DFT results

compound & symmetry & system & method & result \\
\hline
ScSe2 & P-1 & sheet, 3 layers & rVV10 & conduction band minimum below the vacuum level 4.96 eV \\
Fe$_{5}$CoAl$_{6}$ & Cmmm & - & r2SCAN & magnetic moment 0.46 μ_B/atom \\
Ge2Bi2S2Te3 & Cm & - & vdW-DF2 & calculated band gap 0.54 eV \\
InBiTe & Pnma & antimony at the tellurium position, 1 in 8 & HSE06 & calculated gap between the highest occupied and lowest unoccupied levels 0.000 eV \\